Calculated properties

Q: What does r2SCAN+U give for LiMn2CrO6 (space group #146)?
A: The volume is 9.3 Å³/atom.